Calculated properties

Crystal, Space group, System, Method, Lowest optical phonon frequency at Γ (imaginary shown as negative) [cm^-1]
InAlO3, P63/mmc, "(10-10) in-plane biaxial strain of +2%, no out-of-plane cell relaxation", PET-OMAD-S (machine-learned potential), 87.53